DFT results

Compound; System; Functional; Remark; Result
low-density a-InGaZnO4 (ρ = 5.24 g/cm³); "O atom (bonded to 1 Ga and 3 Zn; 2.95 Å from the defect) at interstitial H (charge +1; as a hydroxyl; nearest metals Ga at 2.5 Å, Zn at 2.7 Å, In at 2.9 Å, Ga at 3.0 Å and In at 3.0 Å)"; r²SCAN; "not checked against measurements; a learned potential made the glass; without the cell's charged background, about 0.2 eV higher per unit of positive charge; with the core hole its sign may differ"; "initial-state ΔBE(O 1s) vs. the O mean in the defect-free film 0.46 eV; defect-induced initial-state shift in the O 1s binding energy of the same atom 0.14 eV"
amorphous 10:1:1 indium-gallium-zinc oxide; "O atom (bonded to 4 In; 2.55 Å from the defect) at an O vacancy holding two H (charge 0; as two H on metals; the missing O was bonded to 2 In, 1 Ga and 1 Zn; nearest metals Ga at 2.2 Å, Zn at 2.2 Å, In at 2.2 Å, In at 2.3 Å and In at 3.6 Å)"; r²SCAN; "not checked against measurements; a learned potential made the glass; with the core hole its sign may differ"; "initial-state ΔBE(O 1s) vs. the O mean in the defect-free film 0.20 eV; defect-induced initial-state shift in the O 1s binding energy of the same atom -0.05 eV"
amorphous In-Ga-Zn oxide (In:Ga:Zn = 2:1:1); "O atom (bonded to 3 In and 1 Zn; 2.73 Å from the defect) at interstitial H (charge -1; as a hydroxyl; nearest metals In at 2.5 Å, Zn at 2.5 Å, In at 2.6 Å, In at 2.6 Å and Zn at 2.7 Å)"; r²SCAN; "not checked against measurements; a learned potential made the glass; metals trap two of the electrons, and in HSE06 such forms are almost never as stable as charge +1; without the cell's charged background, about 0.2 eV higher per unit of positive charge; with the core hole its sign may differ"; "initial-state ΔBE(O 1s) vs. the O mean in the defect-free film 0.00 eV; defect-induced initial-state shift in the O 1s binding energy of the same atom -0.11 eV"
amorphous 1:2:1 indium-gallium-zinc oxide; "O atom (bonded to 1 In, 2 Ga and 1 Zn; to 1 In and 2 Ga without the defect; 3.07 Å from the defect) at an O vacancy (charge 0; the missing O was bonded to 1 In and 2 Ga; nearest metals In at 1.6 Å, Ga at 1.7 Å, Ga at 2.1 Å, Ga at 3.5 Å and Ga at 3.7 Å)"; r²SCAN; "not checked against measurements; a learned potential made the glass; with the core hole its sign may differ"; "initial-state ΔBE(O 1s) vs. the O mean in the defect-free film -0.38 eV; defect-induced initial-state shift in the O 1s binding energy of the same atom 0.06 eV"
a-In-Zn-O (cation ratio In:Zn = 1:3); "O atom (bonded to 1 In and 3 Zn; 2.81 Å from the defect) at an O vacancy holding one H (charge -1; as H on metal; the missing O was bonded to 1 In and 3 Zn; nearest metals In at 1.4 Å, Zn at 1.8 Å, Zn at 2.1 Å, Zn at 2.7 Å and Zn at 3.3 Å)"; r²SCAN; "not checked against measurements; a learned potential made the glass; it may ionize in a larger cell; metals trap two of the electrons, and in HSE06 such forms are almost never as stable as charge +1; without the cell's charged background, about 0.2 eV higher per unit of positive charge; with the core hole its sign may differ"; "initial-state ΔBE(O 1s) vs. the O mean in the defect-free film 0.19 eV; defect-induced initial-state shift in the O 1s binding energy of the same atom 0.21 eV"
amorphous In-Ga-Zn oxide (In:Ga:Zn = 1:3:2); "O atom (of a hydroxyl; neighbours Ga at 1.94 Å (which has 5 O), Zn at 2.00 Å (4 O); H at 0.969 Å; 0.97 Å from the defect) at interstitial H (charge -1; as a hydroxyl; nearest metals Ga at 2.4 Å, Zn at 2.5 Å, In at 3.1 Å, Ga at 3.4 Å and Zn at 3.7 Å)"; r²SCAN; "not checked against measurements; a learned potential made the glass; it may ionize in a larger cell; metals trap two of the electrons, and in HSE06 such forms are almost never as stable as charge +1; without the cell's charged background, about 0.2 eV higher per unit of positive charge; with the core hole its sign may differ"; "initial-state ΔBE(O 1s) vs. the O mean in the defect-free film 0.71 eV; defect-induced initial-state shift in the O 1s binding energy of the same atom 1.21 eV"
amorphous 1:1:2 indium-gallium-zinc oxide; interstitial H (charge -1); r²SCAN; "not checked against measurements; a learned potential made the glass; without the cell's charged background, about 0.2 eV higher per unit of positive charge; with the core hole its sign may differ; some sites include a lasting rearrangement of the glass; most sites probably have a lower form"; "O 1s core-level shift ΔE_B in the initial-state approximation, averaged over all O within 4 Å of the defect and referenced to those atoms without the defect (mean value for 21 sites) -0.09 eV; initial-state O 1s BE shift (avg. over O within 4 Å of the defect vs. same atoms without it, min. of 21 sites) -0.24 eV; highest of 21 per-site averages of the initial-state O 1s XPS binding energy shift for oxygen within 4 Å of the defect, with respect to the same atoms in its absence 0.10 eV"
amorphous In-Zn oxide (In:Zn = 5:1); "O atom (bonded to 2 In and 1 Zn; to 3 In and 1 Zn without the defect; 3.12 Å from the defect) at an O vacancy holding one H (charge +1; as H on metal; the missing O was bonded to 1 In and 2 Zn; nearest metals In at 1.8 Å, Zn at 2.1 Å, Zn at 2.7 Å, In at 3.6 Å and In at 3.6 Å)"; r²SCAN; "not checked against measurements; a learned potential made the glass; without the cell's charged background, about 0.2 eV higher per unit of positive charge; with the core hole its sign may differ"; "initial-state ΔBE(O 1s) vs. the O mean in the defect-free film -0.21 eV; defect-induced initial-state shift in the O 1s binding energy of the same atom -0.39 eV"